First-principles data

We ran r²SCAN on a (001) slab of beta-LiAlH4 (10.4 Å thin film) and found that its ionisation energy is 6.89 eV.
We ran HISS on the (010) surface of Ag2CrGaF8 (Cmmm) (3.8 Å film) and found that its ionisation energy is 8.91 eV.
We ran HSE06 on a (100) slab of MgZn3O4 (I4/mmm) (6.4 Å thin film) and found that its ionisation energy is 5.60 eV.
When a sheet of Bi2S2Te (R-3m) (1 layer) is calculated with rVV10, the ionisation energy is 6.30 eV.